DFT results

compound & symmetry & method & calculated E$_{g}$ (direct) [eV] \\
\hline
Rb$_{2}$GeClBr$_{3}$ & Immm, orthorhombic & WC & 1.255 \\